Task: estimate the optB88-vdW result for NbTi2Te6 (space group C2/m).
Answer: electronic DOS in a window of about ±0.4 eV centered on the Fermi energy 0.591 states/eV per atom

Q: What does r2SCAN+rVV10 give for Mn on the vanadium site (Mn_V) in CsCl-type RuV (25% Mn) (remark: doubtful: the cells may be in different spin or electronic states, so their differences needn't come from the stated change)?
A: The electronic DOS in a window of about ±0.4 eV centered on the Fermi energy is 0.810 states/eV per atom.

Q: What does DFT (r2SCAN) give for GaCoMn₂ (space group F4̄3m) (remark: doubtful: the average over energy may be far from the value at the Fermi level itself, and can even change the other way)?
A: The electronic DOS in a window of about ±0.4 eV centered on the Fermi energy is 0.420 states/eV per atom and the spin polarization near the Fermi level is 5.04 %.

Task: estimate the r2SCAN+rVV10 result for a neutral C vacancy (site 2 of 3) in Ti6Cr2C3N5 (space group P1) (32-atom cell).
Answer: electronic DOS in a window of about ±0.4 eV centered on the Fermi energy 0.314 states/eV per atom, spin polarization near the Fermi level -8.12 %, net spin magnetisation per cell 8.757 μ_B and highest spin magnetic moment among all atomic sites 2.358 μ_B

Q: What does DFT (r2SCAN) give for P on the As site (PAs) (site 1 of 2) in In₅N₂As₃ (space group Imm2) (1 in 9)?
A: The electronic DOS in a window of about ±0.4 eV centered on the Fermi energy is 0.037 states/eV per atom.

Task: estimate the DFT (PBEsol) result for Mg on the Ti site (MgTi) in Mn₂TiGe (space group Fm3̄m) (1 in 8).
Answer: electronic DOS in a window of about ±0.4 eV centered on the Fermi energy 0.788 states/eV per atom, spin polarization near the Fermi level -74.90 %, net spin magnetisation per cell 17.53 μ_B and highest spin magnetic moment among all atomic sites 1.445 μ_B

Task: estimate the HISS result for Ti on the Nb site (TiNb) in Nb₂HfC₃ (space group P3̄m1) (1 in 8).
Answer: electronic DOS in a window of about ±0.4 eV centered on the Fermi energy 0.207 states/eV per atom

Task: estimate the hybrid DFT (HSE06) result for Zr₈N₃O₂ (space group C2/m).
Answer: electronic DOS in a window of about ±0.4 eV centered on the Fermi energy 0.362 states/eV per atom

Task: estimate the optB88-vdW result for a neutral Zn-on-Ti antisite defect (ZnTi) in ZnPd₄Ti₄ (space group I4/mmm) (27-atom cell).
Answer: electronic DOS in a window of about ±0.4 eV centered on the Fermi energy 0.941 states/eV per atom

Task: estimate the DFT (PBEsol) result for a neutral Sb vacancy (VSb) (next to 4 In) in GaIn₃PSb₃ (space group R3m) (32-atom cell).
Answer: electronic DOS in a window of about ±0.4 eV centered on the Fermi energy 0.177 states/eV per atom

Task: estimate the HSE06+D3(BJ) result for a neutral Te-on-S antisite (site 2 of 5) in ZrMo3S5Te3 (space group P3m1) (36-atom cell).
Answer: electronic DOS in a window of about ±0.4 eV centered on the Fermi energy 0.143 states/eV per atom, spin polarization near the Fermi level 37.24 % and highest spin magnetic moment among all atomic sites 0.337 μ_B

Q: What does optB86b-vdW give for Al₄In₄S₇I (space group Cm) (far pair)?
A: The electronic DOS in a window of about ±0.4 eV centered on the Fermi energy is 0.057 states/eV per atom.